When B1 Hg2 O3 [P-1] is calculated with r2SCAN+D4, the mean electron effective mass is 0.64 m_e.
When As3 Br1 Hg2 [C2/c] is calculated with r2SCAN+rVV10, the formation energy is -0.21 eV/atom.